MACE-MPA-0 (machine-learned potential) gives SiGe3 (space group #187) (+1% [1-100] uniaxial strain) a volume per atom of 22.8 A^3/atom. MACE-MPA-0 (machine-learned potential) gives In3PAs2 (space group #119) (remark: without LO-TO splitting) an ω_max(Γ) of 293 1/cm. DFT-PBEsol predicts that Ga2NAs (space group #156) has an a of 3.580 Å, a cell length c of 17.96 Å, a density of 5.706 g/cc and an average nearest-neighbour interatomic distance of 2.106 Å. Stillinger-Weber (force field) gives Hg3SSeTe (space group #156) a shear modulus (VRH average) of 16.69 GPa, a polycrystalline Young's modulus (Hill) of 45.11 GPa, an elastic constant C11 of 70.96 GPa, an elastic constant C12 of 39.98 GPa, an elastic constant C13 of 38.21 GPa and an elastic constant C33 of 82.34 GPa.